First-principles data

[LDA] perovskite SrTiO3 with 6 Pb for Sr in 8 formula units, one quasi-random cell, stress-free, space group P4mm, pseudocubic axes a ≤ b ≤ c (remark: not checked against measurements; omits the quantum motion that keeps real SrTiO3 non-polar; includes local shifts around the defects): average a-axis polar displacement of titanium atoms = 0.000 Å, avg. Ti polar shift ∥ b = 0.000 Å, average Ti polar off-centering along c = 0.219 Å